Task: estimate the r2SCAN meta-GGA result for a neutral vacant Al site (site 4 of 4) in Al8Zr3Y in R3m (pure-element reservoirs, 36-atom supercell).
Answer: energy of formation 2.29 eV